Calculated properties

Formula	Case	Method	Remark	Quadrupole coupling C_Q of ¹⁷O [MHz]	Field-gradient asymmetry η
amorphous InGaZnO4 with a low mass density of 5.53 g cm⁻³	O atom (bonded to 2 In, 1 Ga and 1 Zn; 3.07 Å from the defect) at interstitial H (charge -1; as a hydroxyl; nearest metals Zn at 2.4 Å, In at 2.5 Å, In at 2.5 Å, In at 2.6 Å and Ga at 2.9 Å)	r²SCAN	such values missed their lab check; a learned potential made the glass; it may ionize in a larger cell; metals trap two of the electrons, and in HSE06 such forms are almost never as stable as charge +1	-3.68	0.50